First-principles data

Gd-doped wurtzite AlN with Gd on 16.7% of cation sites, uniform switching path through layered-hexagonal, (0001) film, ε_biax = +1%, one quasirandom Al40Gd8N48 cell / DFT (PBEsol) (remark: not checked against measurements) / switching barrier: 325.4 meV per formula unit / energy of the reversed state relative to the start, with the dopants left in place: 5.3 meV per formula unit
Pca2₁ HfO2 with 12.5% Al on cation sites and 6.25% F on anion sites, stress-free, single Hf28Al4O60F4 special quasirandom structure, lowest-barrier path found without constraints for polarization reversal in 32 formula units / r²SCAN+rVV10 (remark: not checked against measurements; a more distorted form of the stress-free polar phase is lower) / switching barrier: 35.5 meV per formula unit
polar orthorhombic (Pca2_1) ZrO2, Al on 6.25% of cation sites, Ce on 3.12% of cation sites, compensating O vacancies on 1.56% of O sites, zero stress, one Zr29Al2CeO63 SQS supercell, coherent switching, oxygen moving across the cation planes, Pbcm pathway / r²SCAN+rVV10 (remark: not checked against measurements) / switching barrier: 134.0 meV per formula unit / energy of the reversed state relative to the start, with the dopants left in place: 24.5 meV per formula unit / spontaneous polarization (half the charge switched along c): 77.7 μC/cm²
polar o-ZrO2 with 3.12% of the cations replaced by Sr and 1.56% of the O sites left vacant as compensation, uniform switching with polar-spacer interchange, (001) film, ε_biax = -2%, one quasirandom Zr31SrO63 cell / DFT-LDA (remark: not checked against measurements) / switching barrier: 44.5 meV per formula unit / energy of the reversed state relative to the start, with the dopants left in place: 27.7 meV per formula unit / spontaneous polarization (half the charge switched along c): 56.1 μC/cm²
Si-doped polar orthorhombic (Pca2_1) ZrO2 with Si on 6.25% of the cation sites and uncompensated vacancies on 3.12% of the O sites, zero stress, one Zr30Si2O62 SQS supercell, coherent switching, oxygen moving across the cation planes, Pbcm pathway / r²SCAN+rVV10 (remark: not checked against measurements) / switching barrier: 177.8 meV per formula unit / energy of the reversed state relative to the start, with the dopants left in place: 39.8 meV per formula unit / spontaneous polarization (half the charge switched along c): 75.5 μC/cm²
polar orthorhombic (Pca21) Hf0.5Zr0.5O2 with Ce on 6.25% of the cation sites, (111) film at -3% biaxial strain, one quasi-random Hf15Zr15Ce2O64 cell, uniform polarization reversal with oxygen crossing the cation planes, through Pbcm / DFT (PBEsol) (remark: not checked against measurements) / switching barrier: 119.8 meV per formula unit / energy of the reversed state relative to the start, with the dopants left in place: 9.1 meV per formula unit / spontaneous polarization (half the charge switched along c): 66.5 μC/cm²
HfO2 (Pca2₁) doped with Si at 6.25% of the cation sublattice, (001) layer, -1% biaxial strain, one quasi-random Hf30Si2O64 structure, lowest polarization-inversion path found with no constraint on the path, 32 formula units / DFT-LDA (remark: not checked against measurements; the path passes a structure below both polar states) / switching barrier: 14.7 meV per formula unit
polar orthorhombic HfO2 (space group Pca2₁), (111) film, biaxial strain ε = +1%, uniform switching, oxygen passing through the cation planes via the Pbcm structure / HSE06 on r²SCAN+rVV10 geometries (remark: not checked against measurements) / switching barrier: 207.7 meV per formula unit